* NiPtCuAl (space group F-43m): r2SCAN magnetic polarization J 0.049 T, spin polarization at EF -11 %
* SrSnO3 (space group R-3): r2SCAN average Bader charge of Sr 1.62 e, average Bader charge of Sn 2.51 e, average Bader charge of O -1.38 e
* C14H10Cl2O2 (space group P-1): r²SCAN+rVV10 average Bader volume per C atom 9.8 Å³, average Bader volume per H atom 5.4 Å³, average Bader volume per O atom 14.9 Å³, average Bader volume per Cl atom 30.4 Å³
* Sc4Ni2CuGa (space group R-3m): r2SCAN colour parameter L* 67, a* (CIELAB colour) -1, b* (CIELAB color) -10, colour coordinate C* (CIELAB) 10
* K2WOCl5 (space group I4mm): r²SCAN+U+rVV10 density 3.39 g/cm3
* BaMgAu2In (space group I-4m2): r2SCAN In 5p electron count per atom (filled states) 2.8, barycentre of the filled part of the In 5p band referenced to the Fermi energy -2.77 eV
* BaNi2Rh (space group R-3m): r2SCAN ε1 at 633 nm -3.1, imaginary part of the dielectric function at 633 nm 14
* Ba(O2)3 (space group C2/c): r2SCAN 46 component of the elastic stiffness tensor in Voigt notation -5.6 GPa